DFT results

ωB97M-V//ωB97X-D3(BJ) predicts that Ru(CO)4 + NH3 → RuH(NH2)(CO)4 (gas phase, oxidative addition) (remark: this method missed its lab check on transition metals' reaction enthalpies) has a ΔrH(298 K) of -25.1 kJ/mol, a ΔG_rxn (100 °C, 1 bar) of 29.2 kJ/mol, a ΔG_rxn (200 °C, 1 bar) of 43.6 kJ/mol, a ΔG_rxn (300 °C, 1 bar) of 57.7 kJ/mol and a ΔG_rxn (400 °C, 1 bar) of 71.5 kJ/mol.
rev-vdW-DF2 gives ring opening of adsorbed cyclo[C(C)CHCHCHCHCH] to CHCHCHCHCHCC* on Mo(110) a breaking C–C bond length in the transition state of 1.99 angstrom, a TS imaginary mode frequency with a frozen slab (absolute value) of 379 cm^-1, a total net Bader charge of the adsorbed species in the TS geometry of -1.97 e and a zero-point energy correction to the forward activation energy of -0.06 eV.
PBEsol on HSE06 geometries gives La on Hf's site in HfZrO4 (Pc) (polar orthorhombic phase, Hf and Zr in alternate (001) planes, charge 0, spin 1/2, about C1 symmetry, nucleus: Zr with 7 O at 2.03 to 2.27 Å, 2.27 Å from the atom with the most spin) (remark: a lower, rearranged state exists; the defect's images may have set the spin's place; the isotropic part lacks core polarization) a Zr-91 spin-dipolar hyperfine constant A_dip (A∥ = A_iso + 2A_dip) of -0.64 MHz.
transition-state theory on HSE06-D3(BJ)//r²SCAN+rVV10 predicts that the reaction Ru(tmm)(CO)3 → Ru(tmm)(CO)2* + CO (Ru(tmm)(CO)3 = tricarbonyl(trimethylenemethane)ruthenium) at a full inhibitor layer of butyl(dimethylamino)dimethylsilane (bound by SiMe2(nBu)(NMe2) + H* → SiC6H15* + C2H7N; 2.1 per nm²), less one molecule per cell, on amorphous SiO2 with 4.1 OH per nm² (1.45 nm² cell, gas at 10 Pa) (remark: not checked against measurements; one patch of a glass that a learned potential made; the slab has a lower form; with estimated vibrations) has a log10(r_net / s⁻¹) per site at 150 °C, competing reactions neglected of -16.0, a log10(r_net / s⁻¹) per site at 250 °C, competing reactions neglected of -13.2 and a log10(r_net / s⁻¹) per site at 350 °C, competing reactions neglected of -11.4.